DFT results

Calculations on the gas-phase dissociation RhMeF⁻ → RhF + CH3⁻ with ωB97M-V//ωB97X-D3(BJ) (remark: not checked against measurements) yield a dissociation energy at 0 K of 4.06 eV.